DFT (PBEsol) run on Pt₈V, slab model of the (110) surface, ~12 Å thick, outermost Pt replaced by Au finished: mean distance to the nearest neighbour = 2.673 Å, height between the outermost atoms = 10.03 Å, distance from a replaced site to the nearest atom of the rest of the film = 2.778 Å